DFT results

1. Cd2SeTe(110) covered by Mg: r2SCAN with HSE06 band edges (remark: this method failed a lab check: a barrier's change between two contacts on one III–V crystal; this method failed a lab check: a barrier's change between two nitrides or other such compounds on Si or Ge) electron barrier -0.373 eV, hole barrier 1.47 eV